DFT results

Formula  Method  Spacing [Å]
Pt(111) on Sb2O3(100) (valentinite structure)  r2SCAN+rVV10  2.11